First-principles data

r2SCAN+rVV10 gives K2MgSiSe4 (I-42m) a formation energy of -1.2 eV atom⁻¹. r²SCAN predicts that NaSr4SnSi2 (I4/mcm) has a formation energy of -0.5 eV atom⁻¹. r²SCAN gives PdCr3O8 (C2/m) a highest magnetic moment on any atom of 2.29 μB, a net magnetization of 0.16 T, a magnitude of the spin polarization at the Fermi level of 100 % and an energy of the lowest non-ferromagnetic order relative to the ferromagnetic state of -23 meV per magnetic atom. PBE0 gives KCO2F (Pnma) a calculated Eg^dir of 7.86 eV, a density of 2.04 g/cm3 and an energy relative to competing phases of 17 meV per atom. GGA-PBE predicts that Cs2HgTe2 (Pbam) has a mean atomic volume of 52 A^3/atom. r2SCAN+rVV10 gives Ag2Th2O5 (C2/m) a formation energy of -2.6 eV atom⁻¹. r2SCAN+rVV10 gives K2OsCOBr5 (Pnma) a highest magnetic moment on any atom of 0.42 μB, a net magnetization of 0.00 T and an energy of the lowest non-ferromagnetic order relative to the ferromagnetic state of -3 meV per magnetic atom. r²SCAN gives TlSbSe2 (C2/m) a net magnetic moment μ of 0.0 μ_B/atom. PBEsol+DMFT at 600 K with U = 4.7 eV, J = 0.2 eV and a fixed double counting predicts that CsTi2AsTe2 (P4/mmm) (u: 4.7, j: 0.2, double counting: fixed, kelvin: 600) has a share of the density of states projected onto magnetic ions at the poorer gap edge in dynamical mean-field theory (0 if there is no gap or a wide band sets it) of 0.0 %. PBE+U fit to orders, mean field gives KCoFe3O7 (P3) (transition: Néel) a T_N^MF (total-energy mapping) of 1807 K. r²SCAN predicts that CsCdAlSe3 (C2) has a calculated energy band gap of 2.4 eV. r2SCAN+U predicts that LiV8O16 (P1) has a density of 4.64 g/cm3 and an energy relative to competing phases of 39 meV per atom. HSE predicts that KFeS2 (C2/c) has a formation energy of -1.0 eV atom⁻¹. r²SCAN gives CuAuO2 (Imma) a net magnetic moment μ of 0.0 μ_B/atom. GGA-PBE gives BaCaGa4O8 (Imm2) a formation energy of -2.2 eV atom⁻¹. r²SCAN gives Rb2NiP2 (Cmcm) a formation energy of -0.3 eV atom⁻¹.